First-principles data

HSE12 run on Mg2Ge [P-62m], (10-10) surface, 6.2 Å film finished: theoretical energy gap = 0.0 eV; vs experiment: bulk Mg2Ge (antifluorite, Fm-3m): band gap = 0.54 eV (298 K, indirect)